Within harmonic transition-state theory on RPBE//rev-vdW-DF2, cleavage of chlorine from surface-bound AlH(CH<sub>3</sub>)<sub>2</sub>Cl, with AlH(CH<sub>3</sub>)<sub>2</sub> and Cl both staying adsorbed, on RuAl(100) terminated by aluminum is found to have a lg(k<sub>fwd</sub>/s⁻¹) at 200 °C of 12.1, a lg(k<sub>fwd</sub>/s⁻¹) at 300 °C of 12.2, a lg(k<sub>fwd</sub>/s⁻¹) at 400 °C of 12.2 and a log10 of the reverse reaction rate per site in s⁻¹ at unit coverages and 300 °C of 10.0.

(2,4-dimethylpentadienyl)(ethylcyclopentadienyl)ruthenium adsorbed on a full inhibitor layer of acetic acid (bound by AcOH + OH* → C2H3O2* + H2O; 3.4 per nm²) on amorphous SiO<sub>2</sub> with 4.1×10¹⁴ OH/cm² (lateral cell area 1.45 nm², under 10 Pa of gas) was studied in transition-state theory on optB88-vdW//r2SCAN+rVV10 (remark: not checked against measurements; crowded by its periodic images; one patch of a glass that a learned potential made; the slab has a lower form; with estimated vibrations), where its log10 of the equilibrium fractional coverage by the intact molecule at 250 °C, ignoring reactions equals -5.7.

Within transition-state theory on PBE0-D3(BJ), the gas-phase reaction Sn(OMe)4 + H2O → Sn(OH)(OMe)3 + MeOH (remark: not checked against measurements; the saddle lies below the separated products; the reactants first form a complex; the barrier from the reactants' complex may be much higher) is found to have a log10 of the pseudo-first-order rate coefficient (s⁻¹) at 200 °C under 100 Pa of the co-reactant of 3.8, a log10 of the pseudo-first-order rate coefficient (s⁻¹) at 300 °C under 100 Pa of the co-reactant of 3.5 and a log10 of the pseudo-first-order rate coefficient (s⁻¹) at 400 °C under 100 Pa of the co-reactant of 3.4.

the gas-phase dissociative electron attachment e⁻ + InHMe2 → InHMe⁻ + CH3 was studied in B2GP-PLYP-D3(BJ)//ωB97X-D3(BJ) (remark: not checked against measurements), where its thermochemical threshold E<sub>th</sub>(0 K) equals 1.42 eV.

a free-standing (100) film of 8 cation layers cut from polar orthorhombic (Pca21) Hf0.5Zr0.5O2 (polar axis c, Hf and Zr in alternate planes, in-plane lattice relaxed, with areas as cut, bare, faces named by its polarization as cut) was studied in HSE06 on r2SCAN+rVV10 geometries (remark: not checked against measurements), where its E(parent bulk) − E(monoclinic P21/c bulk) equals 66.5 meV per cation.

Within LAK with a full core hole on r2SCAN geometries, an O atom (neighbours Zn at 2.00 Å (which has 4 O), In at 2.13 Å (6 O), In at 2.13 Å (6 O), In at 2.61 Å (6 O)) in amorphous In-Ga-Zn oxide (In:Ga:Zn = 2:1:2) (defect-free, quenched sample 3, 1 eV broadening, energy scale calibrated to ZnO's measured peak) (remark: such values missed their lab check; a learned potential made the glass) is found to have an oxygen K-edge XAS onset (0.25 Mb cross-section threshold) of 531.31 eV, an O K-edge XAS centroid (528–548 eV) of 538.21 eV, a 1st peak energy in O K-XANES (of 3 peaks) of 532.8 eV, an energy position of oxygen K-edge XANES peak 2 of 3 of 537.7 eV and an O K-edge XANES peak position (peak 3 of 3) of 539.7 eV.

Ca-doped SrTiO<sub>3</sub> perovskite (3 Ca replacing Sr per 8 f.u.) (unstressed Pm structure, one quasi-random configuration, a ≤ b ≤ c in pseudocubic notation) was studied in DFT-PBEsol (remark: not checked against measurements), where its unit-cell edge length a equals 3.850 Å, its length of lattice vector b equals 3.869 Å, its c-axis lattice constant equals 3.875 Å and its V/f.u. equals 57.72 Å3.

The band of the in-plane vibration of H bonded to three Mo (mixed with the up-and-down vibration of H bonded to three Mo; the higher in wavenumber of 2 such; one mode per cell) at the reacting site before the step Br* + H* → HBr (earlier: HBr dissociates at a bond to H) on clean Mo(110) (1.1 nm² per periodic cell) was studied in DFT-PBEsol (remark: such values missed their lab check in r2SCAN+rVV10), where its wave number (harmonic) equals 862 cm⁻¹.

the oxo-transfer reaction MoI<sub>4</sub> + N<sub>2</sub>O → MoOI<sub>4</sub> + N<sub>2</sub> in the gas phase was studied in transition-state theory with Eckart tunneling on PW6B95-D3(BJ)//ωB97X-D3(BJ) (remark: the same calculation in ωB97M-V missed its lab check on rates; spin-contaminated; needs a change of spin, so may be far slower; a path in another spin may be far faster), where its log10 of the HPL rate coefficient (cm³ molecule⁻¹ s⁻¹) on the singlet PES at 100 °C equals -31.3, its log10 of the HPL rate coefficient (cm³ molecule⁻¹ s⁻¹) on the singlet PES at 200 °C equals -27.7, its log10 of the HPL rate coefficient (cm³ molecule⁻¹ s⁻¹) on the singlet PES at 300 °C equals -25.1 and its log10 of the HPL rate coefficient (cm³ molecule⁻¹ s⁻¹) on the singlet PES at 400 °C equals -23.2.

Within r2SCAN+rVV10, the etch step (*N)SiF3 + HF(g) + NH3(g) → *NH + NH3(g) + SiF4(g) (HF breaking the last Si-N back bond, with NH3 as the proton's relay; once the site has reacted with 2 HF; the site also has a dative bond) on β-Si<sub>3</sub>N<sub>4</sub> (0001) slab with 6.0 surface NH<sub>2</sub> and 6.0 surface NH per square nanometer (1.50 nm² slab cell) (remark: this method missed its lab check on barriers; the reference surface relaxed to a lower form) is found to have an activation barrier relative to the adsorbed state of 0.83 eV, a relative energy of the transition state, with the separated reactants as zero of -0.53 eV, a reverse barrier from the adsorbed products of 1.46 eV and an effective activation energy E<sub>a</sub>,eff (largest uphill climb from any state to a later one, desorption included) of 1.41 eV.

Within scalar-relativistic CCSD(T), a pair of neutral Mg and Sn atoms in vacuum (lowest electronic state found, head-on collision, vs. center-of-mass energy) (remark: not checked against measurements) is found to have a r<sub>min</sub> at 3000 eV of 0.3524 Å.

the transition state of the gas-phase reaction SiCl3(CH2CH2CH3) + SiH3OH → SiCl2(OSiH3)(CH2CH2CH3) + HCl (singlet path; second reactant: a molecular model of a lone silanol, in its smallest model; surface modeled: silica) was studied in ωB97X-D3(BJ), where its magnitude of the imaginary vibrational frequency equals 203 cm⁻¹ and its total Hirshfeld charge of the reactant 1 fragment equals -0.18 e.

the process e⁻ + Fe(C<sub>2</sub>H<sub>4</sub>)(CO)<sub>3</sub> → Fe(C<sub>2</sub>H<sub>4</sub>)(CO)<sub>2</sub>⁻ + CO (DEA, gas phase) was studied in B2GP-PLYP-D3(BJ)//ωB97X-D3(BJ) (remark: not checked against measurements; a ground state's spin is unsure; spin-contaminated), where its thermochemical threshold E<sub>th</sub>(0 K) equals 0.04 eV.

Within DFT (r2SCAN), Ru diffusion via vacancies in AlTiN<sub>2</sub> [I4<sub>1</sub>/amd] (ordered-alloy cell, substitutional defect at N as a complex with a N monovacancy) (remark: this method missed its lab check; a lower path may be missing; diffusion in real samples may be far faster) is found to have an activation energy for diffusion including the vacancy formation energy relative to N<sub>2</sub> of 6.66 eV.

Within rev-vdW-DF2 on r2SCAN+rVV10 geometries, the reaction Ge-O + H2O → Ge-OH + H-O of one molecule with one Ge-O bond in GeO<sub>2</sub> (amorphous) (attack on Ge bonded to 4 O, cleaving one typical 1.75 Å bond to O that bridges 2 Ge at 122°) (remark: barely checked against measurements; a learned potential made the glass; other bonds change too; probably about 0.2 eV too low, to judge by coupled cluster on molecules; includes the molecule's move from another atom, where it may react more easily; the attacked bond doesn't fully break) is found to have a barrier height from the molecule's lowest-energy configuration adjacent to the bond of 1.30 eV.

tBuOH adsorbed on bare TiN(100) (coverage 0.86 per nm², intact) was studied in rev-vdW-DF2 (remark: the same calculation in r2SCAN+rVV10 missed its lab check), where its adsorption energy, defined as E(adsorbate/surface) − E(surface) − E(free adsorbate) equals -0.82 eV.